Simulation summary

r2SCAN meta-GGA run on Rb3IrO5 [Cmcm] finished: density = 5.15 g/cm³, energy above competing phases = -61 meV/atom, cohesive energy = 3.93 eV/atom
HSE06 hybrid DFT run on KBa7Sr7Gd(O2)16 [P1] finished: computed band gap = 4.75 eV
r2SCAN+rVV10 run on SiTeS [Cc] finished: formation energy = -0.37 eV per atom
r2SCAN+rVV10 run on HoGeTe3 [R-3] finished: volume = 33.2 Å³ per atom